| Compound | Space group | System | Functional | Remark | ΔE_sub [eV] |
|---|---|---|---|---|---|
| monoclinic Ni₂LaO₄ | C2/c, no. 15 | strontium-on-lanthanum substitution (Sr_La), 1/4 substitution | DFT (r2SCAN) | doubtful | 2.62 |
| Ta2TiSi3C6 | P3m1 | N substituting for C (site 5 of 6), 1 in 18 | DFT (LDA) | doubtful: it includes the strain energy of another functional's geometry | -2.72 |
| hexagonal MoZrHfN₃ | P-6m2, no. 187 | titanium-on-zirconium substitution (Ti_Zr) (site 1 of 2), 1/8 substitution | DFT-PBEsol | - | 0.09 |
| MoCuO₄-III | - | arsenic-on-copper substitution (As_Cu), 1/4 substitution | DFT (r2SCAN) | not the ground state | -0.11 |
| tetragonal Al₂AgLiSe₄ | I-42m, no. 121 | mercury-on-silver substitution (Hg_Ag), 1/5 substitution | DFT-PBEsol | - | 1.20 |
| cubic OsLaRb₂O₆ | Fm-3m, no. 225 | barium-on-lanthanum substitution (Ba_La), 1/4 substitution | AM05 | doubtful: it includes the strain energy of another functional's geometry | 2.51 |
| tetragonal Ag₂Ba₂SeTeF₂ | P4mm, no. 99 | bromine-on-selenium substitution (Br_Se), 1/4 substitution | hybrid DFT (HSE06) | doubtful: it includes the strain energy of another functional's geometry | 1.05 |
| 4H-Ge | P6₃/mmc, no. 194 | substitutional palladium atom (Pd_Ge) (site 2 of 2), 1/32 substitution | DFT-PBEsol | doubtful | 0.42 |
| tetragonal SnCaN₂ | I-42d, no. 122 | carbon-on-nitrogen substitution (C_N), 1/16 substitution | rSCAN | doubtful: it includes the strain energy of another functional's geometry | 3.33 |
| orthorhombic Ga₂InBa₅ | Fmmm, no. 69 | zinc-on-gallium substitution (Zn_Ga), 1/8 substitution | hybrid DFT (HSE06) | - | 0.48 |
| trigonal Rh₃Ge₂ | P-3m1, no. 164 | silicon-on-germanium substitution (Si_Ge), 1/12 substitution | DFT (r2SCAN) | - | -0.80 |
| rhombohedral BaGe₇P₁₂ | R-3, no. 148 | lead-on-phosphorus substitution (Pb_P) (site 1 of 2), 1/24 substitution | MS0 | doubtful: it includes the strain energy of another functional's geometry | 1.63 |
| monoclinic AuIrTi | C2/m, no. 12 | silver-on-iridium substitution (Ag_Ir), 1/12 substitution | DFT (r2SCAN) | - | 0.98 |
| rhombohedral RuLa₂BaO₆ | R-3, no. 148 | hafnium-on-lanthanum substitution (Hf_La), 1/8 substitution | hybrid DFT (HSE06) | doubtful: it includes the strain energy of another functional's geometry | 0.26 |
| monoclinic BeAs₂ | C2/c, no. 15 | lead-on-arsenic substitution (Pb_As) (site 2 of 5), 1/16 substitution | DFT (r2SCAN) | - | 1.49 |
| tetragonal Sc₄CSn₂ | I4/mmm, no. 139 | nitrogen-on-carbon substitution (N_C), 1/5 substitution | vdW-DF2 | doubtful: it includes the strain energy of another functional's geometry | -1.76 |
| orthorhombic CdP₂ | - | gallium-on-phosphorus substitution (Ga_P) (site 2 of 2), 1/16 substitution | SevenNet-0 (machine-learned potential) | - | 0.58 |
| delta-Cr | - | substitutional scandium atom (Sc_Cr) (12-fold site), 1/32 substitution | DFT-PBEsol | - | 2.29 |
| monoclinic ZrTe₃ | P2₁/m, no. 11 | titanium-on-zirconium substitution (Ti_Zr), 1/8 substitution | optB88-vdW | doubtful: it includes the strain energy of another functional's geometry | 0.96 |
| spinel Mg₂SiO₄ | - | rhodium-on-magnesium substitution (Rh_Mg), 1/8 substitution | hybrid DFT (HSE06) | - | 5.22 |
| hexagonal Bi₃Se₃O | P6₃/m, no. 176 | fluorine-on-oxygen substitution (F_O), 1/4 substitution | r2SCAN+D3(BJ) | - | -0.14 |
| ilmenite-type SnCdO₃ | - | scandium-on-tin substitution (Sc_Sn), 1/8 substitution | DFT (r2SCAN) | - | -2.50 |
| SrSiO3 | P-1 | Ba substituting for Sr (site 3 of 3), 1 in 6 | mBEEF | doubtful: it includes the strain energy of another functional's geometry | -0.08 |
| monoclinic Zn₂Hg₂S₃Te | Pm, no. 6 | phosphorus-on-sulfur substitution (P_S) (site 3 of 6), 1/12 substitution | hybrid DFT (HSE06) | doubtful | 1.33 |
| tetragonal CuPt₃Sc₂Si₄ | P-4m2, no. 115 | silver-on-platinum substitution (Ag_Pt) (12-fold site), 1/12 substitution | MACE-MPA-0 (machine-learned potential) | - | 2.02 |
| ScRhAu2 | P4/mmm | Zr substituting for Sc, 1 in 8 | DFT (r2SCAN) | - | 0.74 |
| HfTiMoSi6 | P2 | Sc substituting for Ti, 1 in 4 | r2SCAN+SOC | doubtful: it includes the strain energy of another functional's geometry | 0.71 |
| monoclinic BiIn₂SbTe₄ | P2/m, no. 10 | selenium-on-tellurium substitution (Se_Te) (next to 2 Bi, 3 In and 1 Sb), 1/16 substitution | rev-vdW-DF2 | doubtful: it includes the strain energy of another functional's geometry | -0.20 |
| Hg2ZnSe3 | P3m1 | P substituting for Se (next to 4 Hg), 1 in 12 | DFT (LDA) | doubtful: it includes the strain energy of another functional's geometry | 1.00 |
| tetragonal GeSe₂ | I-42d, no. 122 | iodine-on-selenium substitution (I_Se), 1/32 substitution | DFT (LDA) | doubtful: it includes the strain energy of another functional's geometry | 0.76 |
| V5Al3 | C2/m | Nb substituting for V (next to 4 Al and 8 V), 1 in 20 | r2SCAN+SOC | doubtful: it includes the strain energy of another functional's geometry | 0.14 |
| V3Ru5 | Pbam | Hf substituting for V (8-fold site), 1 in 12 | DFT (r2SCAN) | doubtful | 0.45 |